Task: estimate the HSE06, as a correction to r²SCAN+rVV10 result for Ca4Ta6O19(100) surface [I23] (remark: about 1.0 eV less on a face of like energy).
Answer: ionisation energy calculated with HSE06 8.60 eV and depth of the HSE06 conduction band minimum below the vacuum level 4.27 eV

Q: What does r2SCAN meta-GGA give for TiW7 [P4/mmm]?
A: The shear modulus is 134 GPa and the tensile modulus is 348 GPa.

Task: estimate the r2SCAN meta-GGA result for HfPtAl [P-62c].
Answer: calculated band gap Eg 0.00 eV

Task: estimate the r²SCAN+rVV10 result for La3Ni2Sn3 [Cmcm].
Answer: magnetization M 0.00 μB/atom